Within r2SCAN+U, Sr4Y2Fe6O15 (Fmm2) is found to have a hole mass (along a) of 11 m_e.